Calculated properties

We ran HSE on tetragonal GaPd4La2Sb3 (#115) and found that its computed band gap is 0.00 eV.
We ran HSE on rhombohedral Mg2SbN (#166) and found that its computed band gap is 0.00 eV.
We ran HSE on C10H11CrNO2 (P21/m) and found that its computed band gap is 4.14 eV.
When orthorhombic ordered Sr0.25Ca0.75Se (#65) is calculated with HSE, the computed band gap is 2.97 eV.
We ran HSE on monoclinic C19H11NO2 (#7) and found that its computed band gap is 2.12 eV.
We ran HSE on monoclinic RhSr2Rb3O6 (#12) and found that its computed band gap is 1.62 eV.
We ran HSE on cubic Np3Tl4KO12 (#229) and found that its computed band gap is 0.00 eV.
When orthorhombic Ga2Mg3La (#71) is calculated with r²SCAN, the computed band gap is 0.00 eV.